| Crystal | Space group | Theory | Result |
|---|---|---|---|
| KBiP₂S₆ (1 0 1) | #4 | r2SCAN+rVV10 | surface formation energy 0.26 J/m² |
| Fe₇Co₂ | #164 | r²SCAN | formation enthalpy -0.11 eV per atom |
| Ni2Ge3O8 | Cmce | r2SCAN+U | turn angle per unit length of the magnetic spiral 204 ° per nm; spin-spiral period length 2π/q 18 Å; deviation from collinearity of the nearest mutually rotated spins in the spin spiral 75 degrees |
| NaIr(SO4)2 | C2/m | r2SCAN+rVV10 | shear modulus 34 GPa; elastic modulus (E) 84 GPa |